Calculated properties

With r²SCAN+rVV10, we obtain for triclinic UAg2Y2Se6 [P-1, No. 2] a valence band edge splitting ΔEv between spin channels of 0.45 eV and a spin splitting between the conduction band edges of 0.62 eV.
Calculations on triclinic C17H14CoN2O4 [P-1, No. 2] with r²SCAN+rVV10 yield a valence band edge splitting ΔEv between spin channels of 0.52 eV and a spin splitting between the conduction band edges of 0.04 eV.
Calculations on trigonal VBaTlF6 [P3m1, No. 156] with r²SCAN+U yield a valence band edge splitting ΔEv between spin channels of 1.63 eV and a spin splitting between the conduction band edges of 1.18 eV.
With r²SCAN+U+rVV10, we obtain for monoclinic MnCdKCl6 [C2/c, No. 15] a valence band edge splitting ΔEv between spin channels of 0.49 eV and a spin splitting between the conduction band edges of 2.55 eV.